First-principles data

Within r2SCAN + SOC, IrLuSi (Pnma, No. 62) (r2SCAN cell and atomic positions, with c > a > b) is found to have a ballistic conductance per unit area across the (001) plane of 0.210 ×10¹⁵ S/m², a ballistic conductance per unit area across the (100) plane of 0.166 ×10¹⁵ S/m², a ballistic conductance per unit area across the (010) plane of 0.245 ×10¹⁵ S/m², a ballistic conductance per unit area across the (110) plane of 0.228 ×10¹⁵ S/m², a ballistic conductance per unit area across the (101) plane of 0.199 ×10¹⁵ S/m² and a ballistic conductance per unit area across the (011) plane of 0.248 ×10¹⁵ S/m².
Within r2SCAN+rVV10, an isolated iridium adatom on the (111) surface of copper subjected to 3% tensile biaxial strain (remark: this method missed its lab check on metal adatoms; functionals disagree on its spin) is found to have an E_b of the adatom relative to the free atom (negative = bound) of -4.238 eV.